Formula  Space group  Method  Result
SnBaP2  I-42d  r2SCAN+rVV10  splitting of the top two valence bands 1.19 eV
Mn2La2C2N  C2/m  r²SCAN  magnitude of the Mn quadrupole coupling constant 23.8 MHz; highest nuclear quadrupole resonance frequency of manganese 7.11 MHz; principal EFG component Vzz at the C site 1.07 ×10²¹ V/m²; electric field gradient asymmetry η at the carbon nucleus 0.01; principal EFG component Vzz at the N site 0.43 ×10²¹ V/m²; electric field gradient asymmetry η at the nitrogen nucleus 0.76